DFT results

crystal	case	method	remark	result
the aqueous reaction H2O2 + [Al(OH)3(NH2)]⁻ → NH3 + [Al(OH)3(OOH)]⁻	undissociated molecules at 1 mol/L in pure water, no explicit solvent	ωB97M-V/C-PCM//B3LYP-D4	checked against only a few measurements	reaction free energy at 25 °C -72.7 kJ mol⁻¹
the aqueous reaction CH3COOH + Sn(OH)2(CH3)(OSn(OH)2(CH3)) → Sn(OH)2(CH3)(OC(O)(CH3)) + Sn(OH)3(CH3)	undissociated molecules at 1 mol/L in pure water, no explicit solvent	PBE0-D3(BJ)/SMD//B3LYP-D4	checked against only a few measurements	reaction free energy at 25 °C -15.9 kJ mol⁻¹
transformation of H₃PO₄ + Zr(OH)₃(OZrF₃) into ZrF₃(OP(O)(OH)₂) + Zr(OH)₄ with H2O as the solvent	1 molar in pure water, molecules treated as undissociated, explicit solvent omitted	LC-ωPBE-D3(BJ)/SMD//B3LYP-D4	checked against only a few measurements	reaction free energy at 25 °C -1.2 kJ mol⁻¹
formation of ZrBr(OH)₃ and Zr(OH)₄ from HBr and Zr(OH)₃(OZr(OH)₃) in an aqueous medium	1 molar in pure water, molecules treated as undissociated, explicit solvent omitted	ωB97M-V/SMD//B3LYP-D4	checked against only a few measurements	reaction free energy at 25 °C -37.9 kJ mol⁻¹; change in electronic energy on reaction -26.0 kJ mol⁻¹
the aqueous reaction H3PO4 + GeCl3(OGeH3) → P(O)(OH)2(OGeCl3) + GeH3(OH)	undissociated molecules at 1 mol/L in pure water, no explicit solvent	DLPNO-CCSD(T)/CBS//B3LYP-D4 plus ωB97M-V/SMD solvation	checked against only a few measurements	reaction free energy at 25 °C 26.0 kJ mol⁻¹
aqueous reaction H4F2O3Si3 (SMILES F[Si]1(F)O[SiH2]O[SiH2]O1) + H3PO4 → SiF2(OP(O)(OH)2)(OSiH2OSiH2OH)	1 molar in pure water, molecules treated as undissociated, explicit solvent omitted	PBE0-D3(BJ)/SMD//B3LYP-D4	checked against only a few measurements	reaction free energy at 25 °C 8.0 kJ mol⁻¹
aqueous reaction H2F2O2Si2 (SMILES F[Si]1(F)O[SiH2]O1) + H2O → SiF2(OH)(OSiH2OH)	1 molar in pure water, molecules treated as undissociated, explicit solvent omitted	r2SCAN-D4/SMD//B3LYP-D4	checked against only a few measurements	reaction free energy at 25 °C -110.7 kJ mol⁻¹
aqueous reaction H3PO4 + [In(OH)3(NH2)]⁻ → NH3 + [P(O)(OH)2(OIn(OH)3)]⁻	1 molar in pure water, molecules treated as undissociated, explicit solvent omitted	LC-ωPBE-D3(BJ)/SMD//B3LYP-D4	checked against only a few measurements	reaction free energy at 25 °C -115.3 kJ mol⁻¹
solution-phase reaction H₂O + V(O)(OH)₂(OV(O)(OH)₂) → V(O)(OH)₃ + V(O)(OH)₃ (solvent: water)	1 molar in pure water, molecules treated as undissociated, explicit solvent omitted	ωB97M-V/C-PCM//B3LYP-D4	checked against only a few measurements	reaction free energy at 25 °C 2.6 kJ mol⁻¹
formation of Ta(O)(OH)₂(ONH₂) and Ta(O)(OH)₃ from NH₂OH and Ta(O)(OH)₂(OTa(O)(OH)₂) in an aqueous medium	1 molar in pure water, molecules treated as undissociated, explicit solvent omitted	ωB97M-V/SMD//B3LYP-D4	checked against only a few measurements	reaction free energy at 25 °C -10.8 kJ mol⁻¹; change in electronic energy on reaction -6.2 kJ mol⁻¹
H₂O + Si(GeH₃)₂(OSiH₃)₂ → Si(OH)(GeH₃)(OSiH₃)₂ + GeH₄ (in water)	1 molar in pure water, molecules treated as undissociated, explicit solvent omitted	ωB97M-V/C-PCM//B3LYP-D4	checked against only a few measurements	reaction free energy at 25 °C -114.7 kJ mol⁻¹
the aqueous reaction HBr + Ga(OH)2(NH2)(H2O) → NH3 + GaBr(OH)2(H2O)	undissociated molecules at 1 mol/L in pure water, no explicit solvent	r2SCAN-D4/SMD//B3LYP-D4	checked against only a few measurements	reaction free energy at 25 °C -31.4 kJ mol⁻¹
H₂O + SiCl(OH)(OSiH₃)₂ → HCl + Si(OH)₂(OSiH₃)₂ (in water)	1 molar in pure water, molecules treated as undissociated, explicit solvent omitted	r2SCAN-D4/SMD//B3LYP-D4	checked against only a few measurements	reaction free energy at 25 °C -13.4 kJ mol⁻¹
H₃PO₄ + Mo(O)₂(OH)(OMo(O)₂(OH)) → P(O)(OH)₂(OMo(O)₂(OH)) + Mo(O)₂(OH)₂ (in aqueous solution)	1 molar in pure water, molecules treated as undissociated, explicit solvent omitted	ωB97M-V/C-PCM//B3LYP-D4	checked against only a few measurements	reaction free energy at 25 °C 16.7 kJ mol⁻¹
Si(OH)(CH₃)₃ + H₂O → CH₄ + Si(OH)₂(CH₃)₂ (in water)	1 molar in pure water, molecules treated as undissociated, explicit solvent omitted	PBE0-D3(BJ)/SMD//B3LYP-D4	checked against only a few measurements	reaction free energy at 25 °C -99.4 kJ mol⁻¹
aqueous reaction HF + H14OSi9 (SMILES O[Si]12[SiH2][SiH]3[SiH2][SiH]([SiH2][SiH]1[SiH2]3)[SiH2]2) → H15FOSi9 (SMILES O[Si]1(F)[SiH2][SiH]2[SiH2][SiH]([SiH3])[SiH2][SiH]1[SiH2]2)	1 molar in pure water, molecules treated as undissociated, explicit solvent omitted	r2SCAN-D4/SMD//B3LYP-D4	checked against only a few measurements; the continuum hydrates HF too weakly	reaction free energy at 25 °C -100.0 kJ mol⁻¹
H₂O + SiH₂Cl(SiH₃) → HCl + SiH₂(OH)(SiH₃) (in water)	1 molar in pure water, molecules treated as undissociated, explicit solvent omitted	PBE0-D3(BJ)/SMD//B3LYP-D4	checked against only a few measurements	reaction free energy at 25 °C 16.6 kJ mol⁻¹
aqueous reaction HF + [BF3(OH)]⁻ → [BF4]⁻ + H2O	1 molar in pure water, molecules treated as undissociated, explicit solvent omitted	ωB97M-V/C-PCM//B3LYP-D4	ωB97M-V favors borates' fluorination far too much, to judge by measurements	reaction free energy at 25 °C -50.6 kJ mol⁻¹
H₂O₂ + Ge(OH)(GeH₃)₂(SiH₃) → H₂O + Ge(OH)(GeH₃)₂(OSiH₃) (in water)	1 molar in pure water, molecules treated as undissociated, explicit solvent omitted	ωB97M-V/C-PCM//B3LYP-D4	checked against only a few measurements	reaction free energy at 25 °C -442.0 kJ mol⁻¹
H₂O + GeH(SiH₃)₃ → H₂ + Ge(OH)(SiH₃)₃ (in water)	1 molar in pure water, molecules treated as undissociated, explicit solvent omitted	ωB97M-V/C-PCM//B3LYP-D4	checked against only a few measurements	reaction free energy at 25 °C 13.3 kJ mol⁻¹
H₃PO₄ + B(OH)₂(OB(OH)₂) → P(O)(OH)₂(OB(OH)₂) + B(OH)₃ (in aqueous solution)	1 molar in pure water, molecules treated as undissociated, explicit solvent omitted	ωB97M-V/C-PCM//B3LYP-D4	checked against only a few measurements	reaction free energy at 25 °C 1.1 kJ mol⁻¹
the aqueous reaction HOOCCOOH + Sn(OH)3(OIn(OH)2(H2O)) → Sn(OH)3(OC(O)(C(O)(OH))) + In(OH)3(H2O)	undissociated molecules at 1 mol/L in pure water, no explicit solvent	r2SCAN-D4/SMD//B3LYP-D4	checked against only a few measurements	reaction free energy at 25 °C -2.7 kJ mol⁻¹
the aqueous reaction H3PO4 + InCl2(SbH2)(H2O) → P(O)(OH)2(OInCl2(H2O)) + SbH3	undissociated molecules at 1 mol/L in pure water, no explicit solvent	ωB97M-V/SMD//B3LYP-D4	checked against only a few measurements	reaction free energy at 25 °C 25.7 kJ mol⁻¹; change in electronic energy on reaction 23.6 kJ mol⁻¹
[BF(OH)₃]⁻ + HF → [BF₂(OH)₂]⁻ + H₂O (in water)	1 molar in pure water, molecules treated as undissociated, explicit solvent omitted	ωB97M-V/SMD//B3LYP-D4	ωB97M-V favors borates' fluorination far too much, to judge by measurements; the continuum hydrates HF too weakly	reaction free energy at 25 °C -54.4 kJ mol⁻¹; change in electronic energy on reaction -61.6 kJ mol⁻¹